DFT results

Task: estimate the r2SCAN result for ZnBeSi2N4 (I-4).
Answer: electronic permittivity by r2SCAN 4.61

Q: What does r2SCAN give for LiInSeS (F-43m)?
A: The electronic permittivity by r2SCAN is 6.79.

Q: What does r2SCAN give for Al2SiO5 (C2/c)?
A: The electronic permittivity by r2SCAN is 2.95.

Task: estimate the r2SCAN result for Na2CaMg3Al2S8 (P1).
Answer: electronic permittivity by r2SCAN 3.67

Q: What does r2SCAN give for PbMgSi2O6 (C2/c)?
A: The electronic permittivity by r2SCAN is 3.45.

Task: estimate the r2SCAN result for InGeTaO6 (P42nm).
Answer: electronic permittivity by r2SCAN 4.52

Q: What does r2SCAN give for LiAlSi2C3 (Cmc21)?
A: The electronic permittivity by r2SCAN is 7.04.

Q: What does r2SCAN give for CaNiCo2O6 (R-3)?
A: The electronic permittivity by r2SCAN is 7.33.

Task: estimate the r2SCAN result for BeAlAsTe (Pmm2).
Answer: electronic permittivity by r2SCAN 7.88

Q: What does r2SCAN give for BeGaAsTe (R3m)?
A: The electronic permittivity by r2SCAN is 9.27.

Q: What does r2SCAN give for RbVWO6 (Cc)?
A: The electronic permittivity by r2SCAN is 4.81.

Q: What does r2SCAN give for wurtzite beryllium sulfide?
A: The electronic permittivity by r2SCAN is 4.95.

Task: estimate the r2SCAN result for Mg2OS (Pmmn).
Answer: electronic permittivity by r2SCAN 4.14

Q: What does r2SCAN give for Tl5VO5 (P1)?
A: The electronic permittivity by r2SCAN is 6.59.

Task: estimate the r2SCAN result for PdO2 (P-3m1).
Answer: electronic permittivity by r2SCAN 9.26

Q: What does r2SCAN give for chalcopyrite ZnGeAs2 (I-42d)?
A: The electronic permittivity by r2SCAN is 13.58.